GGA-PBE predicts that Ti₂Si₃C₅ (No. 156) (uniaxially strained by +2.4% along [11̄00]) (remark: doubtful) has a hole mass (harmonic mean over directions) of 0.682 m_e.